compound	symmetry	case	theory	result
CaVAs2O8	C2/m	-	MACE-MPA-0 (machine-learned potential)	min. optical phonon freq. at Γ (imag. as negative) 39.71 cm⁻¹
CoPt4Pd	P4/mmm	(110) surface, 5.8 Å film	r2SCAN	magnetic moment 0.56 μB per atom